Calculations on Zn2CdMgO4 (I4/mmm) with PBE+D3 (remark: doubtful: the cell and its end members may not have kept one structure) yield an energy of mixing from MgZnO2 and CdZnO2 in the P4/mmm structure of 19.13 meV/atom.